Task: estimate the r2SCAN+rVV10 with HSE06 band edges result for a TmTl(111) contact to BaS(100) (remark: this method failed a lab check: a barrier's change between two metals on one substrate; 4f levels left out).
Answer: Schottky barrier Φ_n 0.17 eV and Schottky barrier Φ_p 2.90 eV

Task: estimate the HSE06 with spin–orbit coupling result for the Zn0.3125Mg0.6875S0.25Se0.75/Ge interface, coherently strained to (110)-oriented Ge (remark: this method failed a lab check: barrier for electrons).
Answer: CBM of the second layer relative to the first layer -0.237 eV

Task: estimate the r2SCAN+rVV10 result for C2/m Nb2Se(001) on P-6m2 InSe(0001).
Answer: minimum interfacial distance 2.94 Å and interfacial dipole -0.57 eV

Q: What does HSE06 with spin–orbit coupling give for the CdSe0.1875Te0.8125/Hg0.5Cd0.5Te interface, coherently strained to (001)-oriented CdTe?
A: The CBM of the second layer relative to the first layer is -0.418 eV, the VBM of the first layer relative to the second layer is -0.285 eV, the calculated E_g(first layer) is 1.128 eV and the calculated E_g(second layer) is 0.425 eV.

Q: What does r2SCAN with HSE06 band edges give for 6H-SiC(000-1) contacted by MgIn (remark: this method failed its lab check)?
A: The Schottky barrier Φ_n is 1.10 eV and the Schottky barrier Φ_p is 1.81 eV.

Q: What does r2SCAN+rVV10 with HSE06 band edges give for an orthorhombic perovskite BaTiO3(100)/IrP3(100) junction?
A: The VBM of the film relative to the substrate is -2.56 eV and the CBM of the film relative to the substrate is 0.26 eV.

Task: estimate the r2SCAN with HSE06 band edges result for 3C-SiC(100) contacted by Zr6FeAl2 (remark: this method failed its lab check).
Answer: Schottky barrier Φ_n 0.30 eV and Schottky barrier Φ_p 1.92 eV

Q: What does r2SCAN+rVV10 with HSE06 band edges give for Fm-3m CsF(100) on Pnma P2O5(100)?
A: The VBM of the film relative to the substrate is 4.05 eV and the CBM of the film relative to the substrate is 3.79 eV.

Q: What does r²SCAN give for Si(100) contacted by Hf2Si, with segregated Zr?
A: The specific interface energy γ_i is 0.79 J/m².

Task: estimate the r2SCAN+rVV10 with HSE06 band edges result for a BaNb7O9(001) contact to IrP3(100) (remark: this method failed a lab check: a barrier's change between two metals on one substrate).
Answer: Schottky barrier Φ_n 1.12 eV and Schottky barrier Φ_p -0.43 eV

Task: estimate the r2SCAN+rVV10 result for a HfSi(001)/Nb3B2(100) junction.
Answer: work of separation 3.69 J/m², minimum interfacial distance 2.08 Å and contact potential difference V_CPD 0.36 eV

Q: What does r2SCAN+rVV10 with HSE06 band edges give for an Ir2P(100) contact to Ba3MgNb2O9(01-11) (remark: this method failed a lab check: a barrier's change between two metals on one substrate)?
A: The Schottky barrier Φ_n is 1.66 eV and the Schottky barrier Φ_p is 2.60 eV.

Task: estimate the r2SCAN+rVV10 with HSE06 band edges result for a Co2B(211) contact to SbI3(10-11) (remark: this method failed a lab check: a barrier's change between two metals on one substrate).
Answer: Schottky barrier Φ_n 1.06 eV and Schottky barrier Φ_p 1.13 eV

Q: What does r2SCAN+rVV10 give for a ZrS3(001)/ZnTe(110) junction?
A: The work of separation is 0.23 J/m², the minimum interfacial distance is 3.71 Å and the interfacial dipole is 0.02 eV.

Q: What does r2SCAN with HSE06 band edges give for 4H-SiC(000-1) contacted by Pd2Ga (remark: this method failed its lab check)?
A: The Schottky barrier Φ_n is 1.30 eV and the Schottky barrier Φ_p is 1.84 eV.

Task: estimate the r2SCAN+rVV10 result for a TiIr3(110)/trigonal Si3N4(10-10) junction.
Answer: minimum interfacial distance 2.08 Å and interfacial dipole -1.46 eV